Relaxed structures from a DFT study of these cases:
- an O vacancy with added 2 H near the interface of amorphous Al2O3 on SnO(001)
- an O vacancy near the interface of amorphous Al2O3 on SnO(001)

They can include metastable forms and reference structures, such as a clean host or a free molecule. Learned potentials proposed many of the starting structures, and made any amorphous part.

A periodic cell (Al50H2O122Sn48, charge +1, net moment 1 μB), relaxed in r2SCAN+rVV10:
222
Lattice="10.7281 0 0 0 10.7281 0 0 0 28.4067" pbc="T T T"
Sn 7.048 2.161 1.64
Sn 9.936 4.861 1.63
Sn 7.151 7.563 1.626
Sn 1.713 2.182 1.704
Sn 4.497 4.85 1.659
Sn 9.697 10.233 1.653
Sn 1.819 7.596 1.874
Sn 4.266 10.209 1.858
O 8.508 3.513 2.694
O 8.594 6.201 2.74
O 5.618 0.822 2.827
O 0.273 0.856 2.816
O 3.139 3.533 2.843
O 5.906 6.187 2.805
O 0.347 8.915 2.837
O 5.713 8.867 2.796
O 8.3 0.846 2.851
O 0.453 3.536 2.938
O 5.825 3.5 2.886
O 0.558 6.226 2.878
O 3.223 6.23 2.855
O 8.402 8.881 2.89
O 2.937 0.858 2.971
O 3.029 8.887 3.127
Sn 7.229 4.852 3.918
Sn 4.409 2.212 4.028
Sn 9.726 2.194 3.963
Sn 1.833 4.844 4.028
Sn 4.537 7.497 4.046
Sn 9.792 7.534 3.981
Sn 7.039 10.222 3.99
Sn 1.589 10.274 4.086
Sn 1.728 2.112 6.49
Sn 7.106 2.149 6.504
Sn 9.894 4.758 6.487
Sn 4.569 4.869 6.501
Sn 1.844 7.5 6.504
Sn 7.206 7.521 6.528
Sn 9.732 10.118 6.52
Sn 4.39 10.218 6.52
O 3.151 3.507 7.53
O 0.325 0.729 7.623
O 8.371 0.757 7.64
O 8.526 3.433 7.636
O 0.575 6.09 7.627
O 8.614 6.127 7.612
O 0.415 8.775 7.631
O 5.793 8.899 7.617
O 3.001 0.819 7.699
O 5.692 0.847 7.659
O 0.466 3.409 7.733
O 5.839 3.532 7.719
O 3.247 6.188 7.668
O 5.932 6.216 7.706
O 3.109 8.857 7.719
O 8.464 8.802 7.807
Sn 1.864 4.798 8.73
Sn 9.799 2.063 8.812
Sn 4.407 2.188 8.789
Sn 7.246 4.822 8.805
Sn 9.893 7.428 8.815
Sn 4.524 7.553 8.827
Sn 1.699 10.161 8.808
Sn 7.06 10.205 8.816
H 2.475 4.007 10.984
Sn 7.146 1.904 11.241
Sn 9.934 4.466 11.276
Sn 4.793 5.056 11.315
Sn 7.203 7.607 11.304
Sn 2.01 7.503 11.406
Sn 9.829 9.962 11.37
Sn 4.408 10.3 11.377
Sn 1.89 1.591 11.681
O 2.94 3.709 11.804
O 8.716 5.918 12.339
O 8.427 0.604 12.385
O 8.361 3.281 12.442
O 0.705 5.887 12.403
O 0.41 8.504 12.405
O 5.806 8.917 12.402
O 5.78 0.836 12.462
O 6.115 6.298 12.537
O 0.387 3.168 12.604
H 5.652 3.851 12.618
O 3.418 6.249 12.584
O 0.337 0.409 12.67
O 8.509 8.638 12.693
O 3.1 9.028 12.77
Sn 1.949 4.594 13.448
Sn 9.924 7.201 13.365
Sn 7.256 4.77 13.609
Sn 7.008 10.25 13.647
Sn 9.733 1.938 13.707
Sn 4.608 7.628 13.772
O 2.565 1.266 13.887
Sn 1.625 10.054 14.093
Sn 3.933 2.124 15.21
O 10.45 4.434 15.545
Al 10.367 6.427 15.831
O 1.486 6.126 16.033
Al 1.331 4.391 16.391
O 3.107 8.605 16.379
O 2.506 3.153 16.661
O 0.078 8.065 16.666
O 8.944 5.918 16.888
Al 1.855 7.595 16.906
O 3.439 0.698 16.956
Al 9.53 4.248 17.048
O 0.478 1.412 17.297
O 8.822 10.644 17.263
Al 3.836 9.761 17.412
O 8.588 2.864 17.538
Al 2.128 1.716 17.64
Al 9.826 9.176 17.601
O 5.672 3.857 17.694
Al 9.602 1.388 17.848
O 8.269 8.406 17.923
O 5.587 9.324 17.93
O 0.335 4.532 17.97
Al 7.281 10.094 18.124
Al 6.916 2.851 18.348
Al 8.351 6.714 18.341
O 4.332 6.619 18.438
O 1.711 7.047 18.62
O 6.653 1.11 18.657
O 6.738 6.502 18.847
Al 5.537 7.796 18.901
O 2.854 9.553 18.904
Al 5.723 5.018 19.006
O 10.651 9.322 19.188
Al 0.512 5.775 19.297
O 2.355 1.742 19.469
O 9.469 6.042 19.529
O 9.492 1.114 19.569
Al 3.241 6.09 19.67
O 7.086 3.974 19.751
Al 1.503 8.489 19.861
O 7.631 9.982 19.912
O 1.937 4.874 20.042
Al 2.93 0.121 20.09
Al 6.427 0.652 20.437
O 4.568 5.074 20.406
Al 9.477 9.968 20.422
Al 2.133 3.164 20.634
O 5.654 8.284 20.643
O 4.547 0.451 20.676
O 0.535 7.144 20.745
Al 9.956 1.905 21.024
O 2.988 7.316 20.963
O 1.854 9.831 21.121
Al 9.398 6.552 21.309
O 8.906 8.339 21.255
O 6.255 2.185 21.36
O 0.608 2.89 21.385
Al 7.247 3.784 21.531
Al 7.196 8.879 21.493
O 3.555 3.043 21.689
O 10.055 0.282 21.787
O 8.853 3.049 21.787
O 7.842 5.69 21.849
Al 4.456 7.815 21.887
Al 4.651 1.711 21.958
Al 1.439 6.321 22.081
O 6.867 10.569 22.062
Al 4.317 4.728 22.191
O 10.563 5.443 22.296
O 4.958 6.375 22.703
O 2.607 5.175 22.841
Al 2.074 9.322 22.791
Al 10.081 3.793 22.913
O 3.84 9.104 22.942
O 5.993 4.198 22.951
Al 6.705 6.226 23.111
O 6.857 8.12 23.05
O 1.457 7.707 23.239
Al 10.498 0.474 23.514
O 4.383 0.98 23.524
Al 7.37 0.5 23.587
O 10.554 2.212 23.824
O 1.357 10.508 23.818
O 7.271 2.163 24.084
O 8.937 10.586 24.082
O 9.083 4.281 24.314
Al 4.651 9.86 24.35
Al 5.842 3.243 24.642
O 3.98 3.566 24.577
Al 2.638 4.723 24.594
O 7.128 6.509 24.809
O 6.398 10.286 24.783
Al 6.908 8.322 24.872
Al 1.421 7.327 24.965
Al 3.717 1.717 25.067
O 1.045 4.208 25.144
O 5.114 8.288 25.22
Al 8.345 2.865 25.427
O 2.874 6.325 25.392
O 10.633 6.612 25.445
Al 0.478 2.448 25.518
O 3.588 10.52 25.61
O 2.08 1.743 25.663
Al 10.05 4.92 25.678
O 1.418 8.811 25.801
Al 1.669 10.632 25.803
O 10.669 0.502 25.89
O 5.277 1.932 25.854
O 6.949 3.918 25.87
Al 9.077 10.488 25.876
O 8.443 8.753 25.978
Al 7.035 5.601 26.325
Al 4.296 7.118 26.297
Al 6.301 0.634 26.397
O 8.005 1.086 26.375
O 9.837 3.203 26.403
Al 9.554 7.445 26.659
O 8.738 5.859 26.832
O 5.527 6.127 26.966
O 3.409 8.164 27.426
Al 3.861 9.921 27.408
O 5.53 10.371 27.541
Al 1.569 8.609 27.621
O 2.095 10.336 27.653
O 10.636 8.071 27.852

A periodic cell (Al50H2O122Sn48, charge -1, net moment 1 μB), relaxed in r2SCAN+rVV10:
222
Lattice="10.7281 0 0 0 10.7281 0 0 0 28.4067" pbc="T T T"
Sn 7.036 1.984 1.714
Sn 1.698 2.079 1.749
Sn 4.456 4.667 1.716
Sn 9.867 4.747 1.689
Sn 7.093 7.382 1.692
Sn 9.657 10.138 1.699
Sn 1.768 7.486 1.873
Sn 4.26 10.041 1.902
O 8.476 3.369 2.75
O 0.265 0.775 2.847
O 3.155 6.081 2.847
O 8.523 6.055 2.843
O 0.306 8.832 2.848
O 5.622 0.617 2.891
O 5.787 3.297 2.932
O 3.111 3.392 2.935
O 5.839 5.98 2.86
O 0.49 6.149 2.901
O 5.667 8.658 2.855
O 8.36 8.743 2.89
O 2.931 0.715 2.983
O 8.293 0.704 2.965
O 0.421 3.457 2.959
O 2.987 8.744 3.149
Sn 9.717 2.082 4.032
Sn 7.17 4.675 3.998
Sn 9.752 7.432 4.024
Sn 4.382 2.032 4.095
Sn 1.782 4.745 4.072
Sn 4.458 7.321 4.092
Sn 7.015 10.045 4.061
Sn 1.564 10.155 4.117
Sn 7.123 1.885 6.514
Sn 1.754 1.966 6.518
Sn 4.505 4.603 6.516
Sn 9.878 4.611 6.507
Sn 1.775 7.328 6.519
Sn 7.137 7.261 6.504
Sn 4.373 9.962 6.516
Sn 9.73 9.976 6.516
O 5.718 0.542 7.643
O 0.359 0.615 7.606
O 8.526 3.231 7.61
O 3.166 5.974 7.636
O 5.729 8.593 7.603
O 0.36 8.665 7.648
O 8.399 0.549 7.732
O 3.034 0.614 7.69
O 5.838 3.231 7.677
O 0.469 3.3 7.711
O 3.153 3.29 7.658
O 5.856 5.916 7.688
O 8.528 5.913 7.655
O 0.486 5.987 7.668
O 8.418 8.591 7.687
O 3.049 8.66 7.735
Sn 4.436 1.913 8.812
Sn 9.8 1.917 8.817
Sn 1.826 4.638 8.823
Sn 7.195 4.572 8.797
Sn 4.461 7.278 8.819
Sn 9.815 7.285 8.812
Sn 7.049 9.928 8.828
Sn 1.685 10.001 8.815
Sn 4.597 4.508 11.137
Sn 7.206 1.736 11.196
Sn 1.831 1.773 11.241
Sn 9.939 4.434 11.24
Sn 1.913 7.192 11.237
Sn 9.762 9.897 11.237
Sn 7.155 7.126 11.29
Sn 4.419 9.871 11.343
H 5.94 3.151 11.55
O 0.363 0.504 12.326
O 3.268 5.841 12.344
O 8.674 5.845 12.314
O 0.392 8.528 12.335
O 3.43 3.124 12.412
O 8.485 3.134 12.441
O 0.616 5.839 12.405
O 3.024 0.438 12.47
O 8.437 0.405 12.503
O 5.753 0.576 12.495
O 0.581 3.15 12.453
O 5.97 5.657 12.497
O 5.785 8.507 12.461
O 8.456 8.468 12.543
O 3.092 8.499 12.575
Sn 9.911 7.151 13.326
Sn 2.014 4.441 13.494
Sn 9.851 1.807 13.599
Sn 4.502 7.119 13.65
Sn 1.697 9.881 13.609
Sn 7.098 9.864 13.637
H 5.94 3.087 13.75
Sn 4.415 1.742 13.796
Sn 7.318 4.505 13.773
O 10.512 4.562 15.602
Al 10.425 6.528 15.842
O 1.532 6.262 16.042
O 3.114 8.8 16.41
Al 1.4 4.532 16.496
O 0.126 8.203 16.646
O 8.973 6.068 16.903
Al 1.9 7.723 16.927
O 2.622 3.502 17.043
Al 9.556 4.391 17.073
O 8.907 0.058 17.295
O 0.587 1.621 17.301
O 8.655 2.979 17.562
Al 9.893 9.301 17.613
Al 3.889 9.798 17.564
O 5.833 4.049 17.65
Al 2.21 2.014 17.8
O 3.413 0.713 17.89
Al 9.718 1.533 17.864
O 0.305 4.703 18.037
O 8.333 8.549 17.952
O 5.673 9.415 17.964
Al 7.354 10.222 18.161
Al 6.985 2.986 18.357
Al 8.382 6.854 18.361
O 4.391 6.687 18.476
O 1.747 7.109 18.634
O 6.723 1.244 18.683
O 6.781 6.646 18.904
Al 5.754 5.153 19
Al 5.552 7.912 18.958
O 3.08 9.32 19.091
O 10.726 9.44 19.192
Al 0.512 5.914 19.341
O 9.601 1.252 19.588
O 9.473 6.192 19.575
O 2.215 1.948 19.669
Al 3.247 6.165 19.674
Al 3.03 0.283 19.803
O 7.1 4.086 19.789
Al 1.597 8.581 19.912
O 7.693 10.125 19.952
O 1.904 5.019 20.178
O 4.582 5.15 20.418
Al 9.551 10.091 20.432
Al 6.44 0.789 20.451
O 4.576 0.589 20.642
O 5.692 8.405 20.69
Al 2.106 3.314 20.794
O 0.555 7.285 20.764
O 3.004 7.362 21.018
Al 9.994 2.037 21.064
O 1.899 10.004 21.072
Al 9.426 6.692 21.348
O 8.951 8.48 21.294
O 6.252 2.305 21.411
Al 7.237 9.013 21.52
O 0.584 3.067 21.588
Al 7.254 3.895 21.559
O 10.068 0.412 21.821
O 3.57 3.174 21.792
O 8.856 3.159 21.817
O 7.871 5.814 21.883
Al 4.465 7.932 21.897
Al 4.631 1.798 21.958
Al 1.49 6.438 22.066
O 6.867 10.689 22.09
Al 4.347 4.85 22.211
O 10.585 5.596 22.341
O 4.991 6.5 22.718
Al 2.098 9.492 22.733
Al 10.114 3.914 22.92
O 2.634 5.294 22.887
O 6.02 4.329 22.999
O 3.86 9.223 22.952
Al 6.734 6.348 23.133
O 6.913 8.242 23.083
O 1.494 7.856 23.22
Al 10.506 0.58 23.538
O 4.389 1.082 23.548
Al 7.388 0.608 23.608
O 1.369 10.622 23.834
O 10.496 2.301 23.917
O 7.292 2.269 24.111
O 8.952 10.678 24.116
O 9.113 4.403 24.332
Al 4.663 9.976 24.358
O 3.999 3.674 24.638
Al 2.657 4.828 24.621
Al 5.864 3.353 24.666
O 7.147 6.625 24.838
O 6.414 10.396 24.812
Al 1.444 7.452 24.932
Al 6.93 8.438 24.892
Al 3.736 1.827 25.092
O 1.07 4.302 25.182
O 5.132 8.399 25.239
Al 8.387 2.98 25.418
O 2.885 6.44 25.401
O 10.665 6.724 25.445
Al 0.488 2.544 25.566
O 3.604 10.617 25.636
O 2.096 1.839 25.693
Al 10.082 5.029 25.692
Al 1.688 0 25.818
O 1.433 8.912 25.813
O 5.298 2.034 25.88
O 6.983 4.021 25.891
Al 9.096 10.593 25.907
O 10.692 0.588 25.957
O 8.463 8.857 26.011
Al 7.06 5.705 26.342
Al 4.313 7.211 26.296
Al 6.321 0.738 26.423
O 8.025 1.185 26.405
O 9.853 3.321 26.439
Al 9.584 7.549 26.662
O 8.768 5.969 26.844
O 5.536 6.212 26.972
O 3.424 8.243 27.434
Al 3.883 9.999 27.423
Al 1.594 8.686 27.618
O 5.539 10.482 27.571
O 2.123 10.411 27.684
O 10.664 8.158 27.867

A periodic cell (Al50H2O122Sn48), relaxed in r2SCAN+rVV10:
222
Lattice="10.7281 0 0 0 10.7281 0 0 0 28.4067" pbc="T T T"
Sn 7.089 2.003 1.643
Sn 4.51 4.65 1.646
Sn 9.933 4.723 1.61
Sn 7.104 7.417 1.62
Sn 9.689 10.109 1.626
Sn 1.76 2.011 1.683
Sn 1.793 7.42 1.817
Sn 4.287 10.019 1.856
O 8.549 3.389 2.709
O 8.557 6.075 2.708
O 5.663 0.638 2.807
O 0.312 0.709 2.792
O 3.19 6.019 2.8
O 5.872 6.005 2.794
O 0.314 8.769 2.788
O 8.335 0.725 2.894
O 3.184 3.337 2.861
O 5.863 3.319 2.893
O 0.492 3.392 2.887
O 0.524 6.085 2.881
O 5.685 8.679 2.854
O 8.371 8.76 2.85
O 2.973 0.664 2.974
O 2.996 8.682 3.104
Sn 7.234 4.704 3.909
Sn 9.765 7.402 3.943
Sn 4.447 2.017 4.025
Sn 9.777 2.055 3.954
Sn 1.841 4.679 4.001
Sn 4.481 7.294 4.035
Sn 7.052 10.073 3.995
Sn 1.587 10.092 4.056
Sn 1.792 1.908 6.471
Sn 7.148 1.964 6.471
Sn 4.526 4.625 6.47
Sn 9.895 4.61 6.451
Sn 1.723 7.274 6.489
Sn 7.1 7.351 6.476
Sn 4.378 9.996 6.49
Sn 9.723 9.962 6.492
O 8.51 5.979 7.503
O 0.378 0.553 7.592
O 5.747 0.625 7.566
O 3.196 3.256 7.573
O 8.576 3.291 7.613
O 3.149 5.937 7.593
O 0.318 8.595 7.634
O 3.058 0.574 7.68
O 8.423 0.619 7.654
O 0.51 3.224 7.654
O 5.886 3.319 7.675
O 0.471 5.903 7.678
O 5.825 6.011 7.664
O 3.021 8.611 7.657
O 5.687 8.686 7.669
O 8.368 8.662 7.703
Sn 9.836 1.916 8.752
Sn 4.479 1.952 8.779
Sn 1.845 4.571 8.762
Sn 7.23 4.661 8.751
Sn 4.41 7.295 8.765
Sn 9.753 7.255 8.789
Sn 1.688 9.949 8.769
Sn 7.051 10.013 8.801
Sn 1.686 7.129 11.174
Sn 9.76 9.799 11.191
Sn 1.93 1.772 11.259
Sn 7.281 1.835 11.322
Sn 9.824 4.432 11.276
Sn 6.922 7.207 11.35
Sn 4.268 9.838 11.317
Sn 4.626 4.681 11.361
O 2.928 5.671 12.113
O 0.47 0.398 12.243
O 8.497 0.384 12.339
O 2.9 8.532 12.264
O 0.638 3.09 12.388
O 3.454 3.086 12.436
O 8.354 5.744 12.449
O 0.326 5.798 12.434
O 0.243 8.442 12.377
O 8.648 3.049 12.461
O 8.341 8.463 12.5
O 3.153 0.436 12.62
O 5.662 8.945 12.633
O 5.969 1.037 12.739
H 5.915 4.211 12.957
Sn 9.672 7.131 13.384
Sn 1.92 4.446 13.472
Sn 9.995 1.735 13.555
Sn 4.757 7.152 13.633
Sn 1.663 9.745 13.564
Sn 7.158 10.041 13.69
Sn 4.339 1.757 13.839
Sn 7.461 4.544 14.055
O 6.816 6.616 14.545
H 6.758 6.667 15.51
O 10.494 4.563 15.607
Al 10.409 6.538 15.857
O 1.517 6.267 16.024
O 3.118 8.811 16.403
Al 1.389 4.542 16.501
O 0.123 8.208 16.635
O 8.952 6.066 16.912
Al 1.904 7.726 16.91
O 2.622 3.505 17.009
Al 9.552 4.393 17.09
O 8.912 0.066 17.289
O 0.589 1.638 17.286
O 8.663 2.979 17.573
O 5.874 4.091 17.617
Al 9.895 9.309 17.606
Al 3.89 9.806 17.562
Al 2.213 2.026 17.791
O 3.414 0.724 17.872
Al 9.726 1.536 17.865
O 8.335 8.555 17.938
O 5.678 9.423 17.948
O 0.309 4.72 18.034
Al 7.357 10.235 18.156
Al 6.99 2.998 18.349
Al 8.389 6.868 18.379
O 4.397 6.7 18.46
O 1.752 7.119 18.619
O 6.721 1.256 18.674
O 6.782 6.664 18.898
Al 5.764 5.168 18.994
Al 5.55 7.929 18.958
O 3.09 9.332 19.088
O 0.003 9.446 19.181
Al 0.52 5.929 19.343
O 9.613 1.253 19.586
O 9.479 6.194 19.578
O 2.221 1.963 19.656
Al 3.253 6.177 19.662
Al 3.033 0.295 19.8
O 7.094 4.095 19.783
Al 1.603 8.592 19.902
O 7.697 10.136 19.943
O 1.912 5.03 20.169
Al 6.444 0.799 20.446
O 4.588 5.163 20.405
Al 9.558 10.101 20.425
O 4.58 0.602 20.633
O 5.695 8.419 20.685
Al 2.111 3.325 20.788
O 0.563 7.296 20.753
O 3.01 7.373 21.006
Al 10 2.046 21.06
O 1.9 10.018 21.062
Al 9.43 6.701 21.349
O 8.955 8.488 21.283
O 6.259 2.314 21.406
Al 7.242 9.023 21.514
O 0.59 3.076 21.583
Al 7.259 3.904 21.555
O 10.071 0.42 21.817
O 3.577 3.186 21.782
O 8.862 3.171 21.808
O 7.876 5.824 21.877
Al 4.468 7.942 21.89
Al 4.637 1.81 21.95
Al 1.498 6.449 22.056
O 6.87 10.698 22.084
Al 4.353 4.861 22.201
O 10.593 5.609 22.337
O 4.996 6.511 22.709
Al 2.101 9.505 22.723
Al 10.119 3.926 22.913
O 2.639 5.305 22.877
O 3.862 9.234 22.943
O 6.025 4.34 22.992
Al 6.738 6.358 23.126
O 6.92 8.253 23.078
O 1.498 7.869 23.207
Al 10.507 0.59 23.531
O 4.395 1.092 23.54
Al 7.393 0.621 23.599
O 1.373 10.635 23.827
O 10.496 2.312 23.913
O 7.297 2.28 24.107
O 8.955 10.688 24.111
O 9.118 4.416 24.326
Al 4.671 9.99 24.341
O 4.003 3.685 24.63
Al 2.661 4.837 24.609
Al 5.87 3.365 24.659
O 7.151 6.637 24.833
O 6.419 10.409 24.806
Al 1.449 7.46 24.915
Al 6.937 8.45 24.884
Al 3.74 1.843 25.08
O 1.075 4.312 25.174
O 5.138 8.413 25.235
Al 8.394 2.994 25.41
O 2.89 6.449 25.389
O 10.672 6.735 25.443
Al 0.493 2.556 25.558
O 3.607 10.624 25.62
O 2.101 1.849 25.686
Al 10.091 5.039 25.685
Al 1.69 0.013 25.798
O 1.431 8.923 25.795
O 5.3 2.046 25.872
O 6.988 4.032 25.887
Al 9.099 10.606 25.9
O 10.696 0.599 25.955
O 8.471 8.869 26.011
Al 7.067 5.716 26.335
Al 4.321 7.215 26.279
Al 6.324 0.751 26.411
O 8.028 1.195 26.405
O 9.859 3.334 26.435
Al 9.592 7.561 26.655
O 8.773 5.983 26.848
O 5.544 6.226 26.974
O 3.427 8.248 27.418
Al 3.888 10.003 27.383
Al 1.603 8.692 27.586
O 5.535 10.507 27.571
O 2.131 10.413 27.675
O 10.677 8.162 27.869

A periodic cell (Al50H2O122Sn48, charge +2), relaxed in r2SCAN+rVV10:
222
Lattice="10.7281 0 0 0 10.7281 0 0 0 28.4067" pbc="T T T"
Sn 7.121 1.929 1.703
Sn 1.776 2.011 1.74
Sn 4.581 4.596 1.694
Sn 9.987 4.699 1.674
Sn 7.178 7.329 1.674
Sn 9.7 10.09 1.694
Sn 1.838 7.423 1.835
Sn 4.296 9.976 1.865
O 8.592 3.325 2.727
O 0.315 0.718 2.848
O 3.266 6.012 2.803
O 8.64 6.012 2.821
O 5.713 8.601 2.825
O 0.352 8.775 2.825
O 5.665 0.555 2.861
O 3.231 3.321 2.915
O 5.957 5.92 2.865
O 0.603 6.094 2.931
O 8.405 8.694 2.911
O 2.979 0.645 3.003
O 8.339 0.663 2.997
O 5.909 3.233 2.96
O 0.534 3.403 2.972
O 3.031 8.666 3.152
Sn 9.799 2.036 4.016
Sn 7.296 4.621 3.974
Sn 1.912 4.688 4.042
Sn 9.84 7.38 4.004
Sn 7.048 9.986 4.036
Sn 4.469 1.96 4.069
Sn 4.539 7.254 4.051
Sn 1.614 10.081 4.094
Sn 1.801 1.92 6.572
Sn 7.154 1.863 6.568
Sn 4.635 4.554 6.578
Sn 9.998 4.596 6.574
Sn 7.224 7.238 6.58
Sn 1.872 7.284 6.587
Sn 4.379 9.906 6.575
Sn 9.739 9.952 6.576
O 5.713 0.501 7.68
O 0.344 0.588 7.687
O 3.254 3.235 7.693
O 8.624 3.227 7.655
O 3.314 5.919 7.708
O 8.67 5.904 7.742
O 5.768 8.55 7.664
O 0.404 8.632 7.669
O 3.018 0.552 7.777
O 8.388 0.556 7.832
O 5.938 3.188 7.819
O 0.571 3.263 7.822
O 0.641 5.947 7.795
O 5.996 5.875 7.801
O 8.451 8.588 7.825
O 3.098 8.594 7.881
Sn 4.48 1.853 8.88
Sn 9.839 1.903 8.85
Sn 7.323 4.534 8.863
Sn 1.971 4.586 8.867
Sn 4.56 7.234 8.887
Sn 9.916 7.265 8.872
Sn 7.052 9.909 8.879
Sn 1.692 9.954 8.872
Sn 10.22 4.41 11.293
Sn 7.39 1.872 11.413
Sn 7.205 7.184 11.433
Sn 1.996 7.286 11.445
Sn 9.794 9.821 11.362
Sn 4.681 4.415 11.569
Sn 1.915 1.51 11.863
Sn 4.417 9.872 11.976
O 0.394 8.457 12.302
O 8.854 3.094 12.418
O 8.742 5.782 12.429
O 0.129 0.524 12.489
O 0.852 3.186 12.532
O 0.73 5.843 12.477
H 6.357 3.065 12.649
O 3.391 5.854 12.555
O 6.074 5.713 12.677
O 5.835 8.453 12.707
O 8.503 8.488 12.674
O 8.107 0.505 12.853
O 3.719 3.112 13.011
O 3.107 8.566 13.093
Sn 9.985 7.144 13.408
O 5.247 0.218 13.616
Sn 2.062 4.485 13.68
Sn 7.542 4.462 13.69
Sn 9.788 1.707 13.822
O 2.522 0.826 13.878
Sn 4.629 7.026 13.931
Sn 7.144 9.756 14.032
Sn 4.193 1.702 14.537
Sn 1.71 9.619 14.451
H 5.265 2.645 15.46
O 10.532 4.658 15.554
Al 10.489 6.632 15.933
O 1.646 6.312 16.143
O 3.139 8.836 16.182
Al 1.388 4.569 16.465
O 10.665 8.245 16.575
O 3.499 0.87 16.679
O 8.902 6.064 16.833
O 2.622 3.504 16.898
Al 9.529 4.418 16.991
Al 2.566 7.461 17.091
O 8.835 0.062 17.22
O 0.59 1.554 17.16
Al 3.862 10.004 17.285
O 8.666 2.963 17.437
Al 2.257 1.929 17.484
O 5.824 3.959 17.599
Al 9.764 9.28 17.561
Al 9.726 1.507 17.758
O 5.571 9.507 17.824
O 8.169 8.564 17.938
O 0.267 4.726 17.981
Al 7.285 10.256 18.083
O 4.026 7.069 18.183
Al 7.035 2.926 18.265
Al 8.256 6.852 18.263
O 6.648 1.235 18.599
O 6.57 6.602 18.634
O 1.635 7.214 18.608
O 2.847 9.737 18.744
Al 5.471 7.976 18.771
Al 5.853 5.006 18.975
O 10.596 9.464 19.145
Al 0.434 5.954 19.28
O 2.397 1.874 19.353
O 9.542 1.274 19.48
O 9.377 6.242 19.488
Al 3.184 6.27 19.582
O 7.174 4.052 19.712
Al 1.417 8.656 19.773
O 7.626 10.157 19.883
Al 2.925 0.263 19.981
O 1.912 5.052 20.003
O 4.575 5.299 20.189
Al 6.407 0.793 20.388
Al 9.45 10.111 20.38
Al 2.139 3.304 20.493
O 5.639 8.414 20.518
O 4.535 0.59 20.602
O 0.49 7.3 20.707
Al 9.99 2.042 20.949
O 2.985 7.464 20.889
O 1.856 9.965 21.014
O 8.874 8.491 21.231
O 6.25 2.322 21.306
O 0.651 3.006 21.309
Al 9.366 6.707 21.273
Al 7.166 9.025 21.431
O 3.595 3.228 21.529
Al 7.275 3.889 21.518
O 10.041 0.421 21.723
O 8.882 3.168 21.734
O 7.823 5.814 21.794
Al 4.453 7.97 21.797
Al 4.63 1.858 21.884
Al 1.428 6.444 22.002
O 6.801 10.696 22.02
Al 4.306 4.883 22.058
O 10.55 5.569 22.226
O 4.947 6.505 22.567
Al 2.059 9.454 22.696
O 2.612 5.307 22.753
Al 10.093 3.92 22.864
O 5.966 4.339 22.872
O 3.829 9.245 22.858
Al 6.674 6.35 23.042
O 6.793 8.248 22.975
O 1.453 7.837 23.157
O 4.343 1.129 23.448
Al 7.335 0.632 23.531
Al 10.476 0.598 23.451
O 1.337 10.628 23.737
O 10.548 2.334 23.757
O 7.243 2.301 24.01
O 8.906 10.715 24.01
O 9.061 4.407 24.242
Al 4.625 9.988 24.277
O 3.954 3.685 24.514
Al 2.622 4.847 24.503
Al 5.81 3.37 24.58
O 7.097 6.638 24.739
O 6.368 10.413 24.731
Al 6.876 8.449 24.805
Al 1.401 7.453 24.879
Al 3.69 1.847 25.005
O 1.022 4.334 25.043
O 5.081 8.414 25.157
O 2.851 6.447 25.307
Al 0.46 2.576 25.447
Al 8.322 2.995 25.357
O 10.614 6.74 25.369
O 3.559 10.638 25.538
O 2.056 1.862 25.613
Al 10.027 5.048 25.604
Al 1.644 0.025 25.73
O 1.385 8.935 25.724
O 10.644 0.616 25.817
O 5.253 2.055 25.789
O 6.925 4.047 25.801
Al 9.047 10.614 25.802
O 8.424 8.876 25.917
Al 4.268 7.225 26.221
Al 6.269 0.761 26.35
O 7.975 1.21 26.307
O 9.82 3.33 26.329
Al 7.014 5.729 26.261
Al 9.543 7.566 26.593
O 8.722 5.983 26.76
O 5.5 6.245 26.901
O 3.369 8.261 27.35
Al 3.834 10.017 27.323
Al 1.55 8.711 27.527
O 5.476 10.519 27.504
O 2.081 10.433 27.599
O 10.637 8.162 27.8
